When the C-decorated Σ17 [001](530) symmetric tilt GB of bcc-W (1.14 solute atoms per nm²) is calculated with DFT (PBEsol) (remark: the same calculation in r2SCAN missed its lab check), the energy change on moving the solute from its most stable bulk W site to the most stable segregation site (negative if bound) is -2.73 eV.